| formula | symmetry | case | functional | result |
|---|---|---|---|---|
| AlZr3C | Cmcm, orthorhombic | - | r²SCAN | V/N 18.2 Å3/atom |
| V3S5 | C2/m, monoclinic | - | r²SCAN | V/N 20.6 Å3/atom |
| WLiSbO6 | R3, rhombohedral | - | HSE | computed bandgap 4.07 eV |
| Al5Sb3Te3 | Pmm2 | (110) surface | r2SCAN+rVV10 | surface energy σ 0.69 J m⁻² |
| MgSc2O4 | Fd-3m | temperature: 300 | HSE | lattice part of the thermal conductivity parallel to c at 300 K (Boltzmann transport theory, HSE06 hybrid DFT) 23.15 W/(m·K) |
| Sn4Pt4TiHf3 | P-43m, cubic | (110) facet | r²SCAN | surface energy σ 2.08 J m⁻² |
| MgFeGe(PO4)3 | R3c | - | r2SCAN+U | modulus of rigidity 69 GPa; modulus of elasticity in tension 180 GPa |
| MoW5 | Cmmm, orthorhombic | (151) facet | r2SCAN+rVV10 | work function Φ 4.61 eV |